DFT results

When TiAlC2 (space group R-3m) is calculated with PET-OMAD-S (machine-learned potential), the lowest q = 0 optical phonon frequency ν_opt (minus sign if imaginary) is 238.0 cm^-1.

When neutral Te on the Ge site (Te_Ge) in a sheet of GeTe (simulation box of 36 atoms) is calculated with GGA-PBEsol, the ionisation energy is 4.22 eV.